Simulation summary

Zn3Ru6TaZr2 (Cmmm, #65) by PET-OMAD-S (machine-learned potential) => energy of formation -0.3 eV/atom
PtLa2Ge (Amm2, #38) by rMS-RPBEl => energy of formation -1.0 eV/atom
Ni2GeSb (P-6m2, #187) by HSE06 => energy of formation -0.3 eV/atom
Rh9TiZr2 (P-3m1, #164) by r2SCAN => energy of formation -0.7 eV/atom
GaAlIn4As4Sb2 (P1, #1) by PBEsol+D3(BJ) (remark: doubtful: it includes the strain energy of another functional's geometry) => energy of formation -0.1 eV/atom
Zr4FePd (P4/mmm) by TM (remark: doubtful: it includes the strain energy of another functional's geometry) => energy of formation -0.3 eV/atom
ZrHfN (Cmmm, #65) by HSE06 => energy of formation -1.3 eV/atom
AlZn2Ca (R-3m, #166) by WC => energy of formation -0.2 eV/atom
Ca2AuSb (Fm-3m) by MS2 => energy of formation -0.9 eV/atom
SnAs2Se4 (R-3m, #166) by HSE06 (remark: doubtful: it includes the strain energy of another functional's geometry) => energy of formation -0.1 eV/atom
Sb2AlP2As (P-3m1) by PET-OMAD-S (machine-learned potential) => energy of formation 0.0 eV/atom
Al4Zn2Lu2SiGe (Amm2, #38) by rev-vdW-DF2 (remark: doubtful: the cell isn't fully relaxed) => energy of formation -0.3 eV/atom
Au6Sb3Te2Se (Cm, #8) by LDA (remark: doubtful: it includes the strain energy of another functional's geometry) => energy of formation -0.1 eV/atom
Cd3MgS2Te2 (Pm, #6) by vdW-DF3-opt1 (remark: doubtful: it includes the strain energy of another functional's geometry) => energy of formation -0.6 eV/atom
SnZnAu2Te4 (I-42m, #121) by optB88-vdW (remark: doubtful: it includes the strain energy of another functional's geometry) => energy of formation -0.1 eV/atom
Bi4As2Se3S (Cm, #8) by MS2 (remark: doubtful: it includes the strain energy of another functional's geometry) => energy of formation -0.2 eV/atom
NiAuAg2 (R3m) by LDA (remark: doubtful: it includes the strain energy of another functional's geometry) => energy of formation 0.1 eV/atom
BiSrBaI (R3m, #160) by optB88-vdW => energy of formation -1.5 eV/atom
Ru3Ti2Ta (P4/mmm, #123) by PBEsol => energy of formation -0.6 eV/atom
TaLiO2 (P63/mmc, #194) by r²SCAN+D3(BJ) => energy of formation -2.6 eV/atom
BiIrLiAsO6 (R3, #146) by HSE06 => energy of formation -1.2 eV/atom
CdRu2Hf (P4/mmm, #123) by HSE06 => energy of formation -0.3 eV/atom
In6AlN7 (I-4m2) by PET-MAD-S 1.6 (machine-learned potential) => energy of formation -0.3 eV/atom
Sc2Ni5RhB4 (Cmmm) by r²SCAN-L => energy of formation -0.5 eV/atom